Computed values

LC-ωPBE-D3(BJ)/SMD//B3LYP-D4 run on aqueous reaction of the HF2⁻ ion with Ti(OH)3–OSi(OH)3 (a molecular model of titanium silicate) to cleave the Ti–O linkage, 3 additional explicit water molecules, 1 M etchant, pathway in which the metal first binds the incoming group (remark: this method missed its lab check; the metal has fewer neighbors than in many solids, so may react far more easily than its film; the metal may hold too few waters; ωB97M-V's barriers on metals are below measured ones; forms with a further bridge, which can be much lower, were left out) finished: ΔG‡(25 °C, largest rise from reactants or any earlier minimum) = 22.1 kJ/mol, log10(k_Eyring/s⁻¹) per bond at 25 °C with 1 mol/L etchant = 8.9
DFT-PBEsol run on cubic AlAs, point defect B_{As}, uncharged, 2 unpaired e⁻ (remark: its small supercell probably lowers the symmetry; rough, as its electronic state depends on the k-points; sensitive to a small gap between the defect's levels) finished: harmonic boron–aluminum stretch constant for the 3 closest aluminum atoms = 6.2 eV/Å², B–Al stretching force constant for the 4th nearest Al atom = 6.4 eV/Å²
DFT-r2SCAN run on diamond cubic Si (space group Fd-3m), S_{Si}–O_{i} pair, total magnetization (μB): 1 for q = +1, 0 for q = 0, metastable minimum for q = 0 (remark: such values missed their lab check) finished: E_rel (q = +1, from the q = 0 geometry) = 0.07 eV, E_rel (q = 0, from the q = +1 geometry) = 0.04 eV
CCSD(T)//ωB97X-D3(BJ) run on gaseous ZrF4(PH3), name: tetrafluoro(phosphine)zirconium (remark: not checked against measurements) finished: vertical ionisation energy (VIE) = 11.72 eV, adiabatic ionisation potential (AIP) for forming the cation as weakly bound fragments = 9.76 eV, AEA (anion consists of loosely bound fragments) = 0.33 eV, anion VDE (anion is a weakly bound complex of fragments) = 2.03 eV
r2SCAN+rVV10//rev-vdW-DF2 run on HF* → F* + H* on Al-terminated Ni2Al3(10-11) (remark: the same calculation in rev-vdW-DF2 missed its lab check) finished: intrinsic activation energy of the surface step, from the adsorbed reactant = 0.05 eV, ETS − E(gas-phase reactant) = -0.40 eV
r2SCAN+rVV10 run on hexagonal La2O3 with a bare (0001) surface, C atom (bonded to 3 F and C; one of 2 alike) of intact adsorbed hexafluoroacetylacetone (enol), adsorbed at a surface density of 0.83 × 10¹⁴ per cm² finished: length of the shortest carbon–fluorine bond = 1.33 Å, longest C–F bond = 1.36 Å, C-C bond distance = 1.54 Å, height z (z = 0 at the top heavy atom of the adsorbate-free surface) = 2.6 Å
optB88-vdW on rev-vdW-DF2 geometries run on adsorbate-free NiAl(110), ordered monolayer of the carboxylic acid C11H5F17O2 (R-COOH → RCOO* + ½ H2, R = 1H,1H,2H,2H-perfluorodecyl), surface density 2.89 molecules per nm², 1 in each cell (remark: not checked against measurements) finished: energy change per molecule on reaction of the gas with the uncoated surface (negative if energy is released) = -2.80 eV
PBEsol on r2SCAN geometries run on HfB2 (space group P6/mmm), vacancy-mediated vanadium diffusion, substitutional on the Hf site, paired with V_Hf (remark: the same calculation in r2SCAN missed its lab check; may not be converged with the cell's size) finished: activation energy for diffusion with a frozen-in vacancy concentration = 5.87 eV
HISS + transition-state theory with r2SCAN prefactors run on H interstitial in amorphous In-Ga-Zn-O (In:Ga:Zn = 2:1:2), 161-atom model no. 2 (remark: a learned potential made the glass; the activation energy is too high, to judge by measurements) finished: log₁₀(D₀ / cm² s⁻¹) for charge state +1, 100–400 °C = -0.4
LAK on r2SCAN geometries run on amorphous In-Ga oxide (In:Ga = 3:1), In atom (bonded to 6 O at 2.12 to 2.36 Å) (the higher in coupling of 2 such), defect-free, quenched sample 6 (remark: such values missed their lab check, which had only other elements; a learned potential made the glass) finished: ¹¹⁵In nuclear quadrupole coupling constant (C_Q) = -124 MHz
PBEsol on HSE06 geometries run on β-Ga2O3 (space group C2/m), Zn_{Ga}–V_{O} pair, q = 0, S = 1/2, O site (3 Ga neighbors, d_avg = 1.91 Å) and Ga site (6 O neighbors, d_avg = 2.00 Å), point group ~C1 (remark: this charge is never the stable one) finished: total gallium spin population = 0.55 electrons, total oxygen spin population = 0.40 electrons, total zinc spin population = 0.06 electrons
r2SCAN+rVV10//rev-vdW-DF2 run on sublimation 2 Ho(O2CtBu)3(s) → Ho2C30H54O12(g), chain structure, space group P63/m, an ordered model of a disordered crystal (remark: the same calculation in rev-vdW-DF2 missed its lab check on differences between like compounds; the volume may be wrong, to judge by measurements) finished: electronic sublimation energy (no vibrational corrections) = 320.9 kJ/mol, latent heat of sublimation at 298 K = 316.3 kJ/mol
HISS run on low-density amorphous InGaZnO4 (mass density 4.75 g/cm³) containing an O_i defect, avg. over sites (remark: a learned potential made the glass; not checked against measurements; it may sooner change its charge at most sites; a lower hop is often missed) finished: lowest single-hop barrier (charge 0, the O-O bond passes to another pair of O) = 1.93 eV
DFT-HSE06 run on interstitial O near the interface of amorphous Al2O3 on amorphous InGaZnO4, 4.4 Å into the amorphous InGaZnO4 from interface 1, bonded to 2 O at charge +2, bonded to 2 Ga + 1 Zn at charge -2 (remark: one site in one model; includes a wider rearrangement of the stack; the defect moves or rebonds away from this site; its depth differs with its charge; this method missed its lab check) finished: effective U for charge state +1 = -0.28 eV
r2SCAN+rVV10 run on hydroxylated α-cristobalite SiO2(101) (single silanols, 4.9 OH/nm²), band of the O-H stretch of OH bonded to Si (one mode per cell) at the reacting site after the step O-H* + RuCpEt(CO)2 → O-Ru(C5H5)(CO)2* + C2H6, cell covering 1.6 square nanometres (remark: such values missed their lab check in r2SCAN+rVV10; the product may have lower forms) finished: harmonic frequency ω = 3793 cm-1, anharmonic frequency (Morse estimate) = 3606 cm-1, vibrational wavenumber in the harmonic approximation with hydrogen exchanged for deuterium = 2762 cm-1
HISS run on V_O–N complex near the a-HfO2/a-In2O3 interface, at a depth of 2.0 Å in amorphous HfO2 from interface 1 (remark: one site in one model; shallow levels aren't counted; the passivant doesn't stay bonded at the defect; the defect moves or rebonds away from this site; includes a wider rearrangement of the stack; a more oxidized form may be more stable) finished: stable charge state at the VBM of amorphous In2O3 = 5 e, stable charge state with the Fermi level at the conduction band minimum of a-In2O3 = -1 e
DFT-r2SCAN run on diffusion of the interstitial F along the (113) twin boundary in C54 TiSi2, a < b < c (remark: not checked against measurements; some host atoms leave their sites in the lowest form) finished: segregation energy referenced to the identical defect in bulk TiSi2 (negative values favor segregation) = -2.58 eV
HSE06 ΔSCF on r2SCAN geometries run on amorphous In-Ga-Zn oxide (In:Ga:Zn = 2:1:3), O atom (neighbours Ga at 1.80 Å (which has 4 O), In at 2.05 Å (5 O), Zn at 2.08 Å (5 O); 2.51 Å from the defect) at an O vacancy holding two H (charge 0; as two H on metals; the missing O was bonded to 1 Ga and 3 Zn; nearest metals Zn at 1.9 Å, Zn at 2.0 Å, Zn at 2.5 Å, Ga at 3.2 Å and Zn at 3.3 Å) (remark: not checked against measurements; a learned potential made the glass) finished: ΔEB(O 1s) with respect to the pristine-film O average = -0.43 eV
optB88-vdW//rev-vdW-DF2 run on fragmentation of adsorbed SiH2Cl2 into adsorbed SiHCl2 and one hydrogen adatom on the Si-terminated (112) face of tetragonal WSi2 with silicon predeposited at an areal density of 14.5 atoms/nm², 1.24 nm² of surface per periodic cell (remark: the same calculation in rev-vdW-DF2 missed its lab check on clean surfaces' barriers; the surface itself rearranges; the layer rearranges into a lower form than its reference; an adsorbed state may be short-lived; the search may have missed a lower arrangement of the layer) finished: intrinsic activation energy of the surface step, from the adsorbed reactant = 0.34 eV
BEEF-vdW on rescaled rev-vdW-DF2 geometries run on Ge in place of one Co atom 3.8 Å below the Co/Si-terminated CoSi2(110) surface (remark: the same calculation in rev-vdW-DF2 missed its lab check on pure metals) finished: Ge-on-Co substitutional formation energy E_form with chemical potentials from the elemental solids (Co ferromagnetic) = 2.48 eV
ωB97M-V//r2SCAN+rVV10 run on α-AlF3(01-12), five-coordinated site, ligand transfer F* + HI → I* + HF, which hands I to a top Al atom (originally bonded to 5 F), simulation cell with a 1.92 nm² cross-section parallel to the surface (remark: r2SCAN+rVV10 missed its lab check on barriers; a lower path may exist; no saddle was found) finished: activation barrier relative to the adsorbed state = 1.29 eV
DFT-r2SCAN run on amorphous indium gallium oxide with an atomic In:Ga ratio of 2:1, Ga atom (bonded to 4 O; 3.67 Å from the defect) at an O vacancy (charge 0; the missing O was bonded to 4 In; nearest metals In at 1.8 Å, In at 2.1 Å, In at 2.3 Å, In at 2.7 Å and Ga at 3.7 Å) (remark: not checked against measurements; a learned potential made the glass; with the core hole its sign may differ) finished: Ga 1s binding energy shift in the initial-state approximation, relative to the Ga mean in the pristine film = 0.22 eV, Ga 1s BE shift (initial state only, same atom, defective minus pristine) = -0.04 eV
LAK on r2SCAN geometries run on amorphous indium zinc oxide with an atomic In:Zn ratio of 5:1, Zn atom (bonded to 5 O; 3.15 Å from the defect) at an O vacancy (charge 0; the missing O was bonded to 2 In and 1 Zn; nearest metals In at 1.2 Å, In at 2.1 Å, Zn at 2.2 Å, Zn at 3.1 Å and In at 3.4 Å) (remark: such values missed their lab check; a learned potential made the glass; the sign means little, as η is near 1) finished: ⁶⁷Zn C_Q = -9.1 MHz
PBEsol on r2SCAN geometries run on HfC (space group Fm-3m), point defect Al_{i} (remark: not checked against measurements) finished: E_sol(Al) vs. bulk Al = 6.45 eV